When BaDy₂NiO₅ (Immm) is calculated with HSE06, the largest local spin magnetic moment μ_spin is 4.933 μ_B.